Simulation summary

Ga₂Al₄P₃Sb₃ (space group P4̄m2) (-2.4% equibiaxial strain in (001)) was studied in HSE06, where its strain normal to the (001) plane equals 2.142 %.
Rh₆CuNiAl₄ (space group I4/mmm) (+2.4% equibiaxial strain in (001)) was studied in PBEsol, where its strain normal to the (001) plane equals -2.305 %.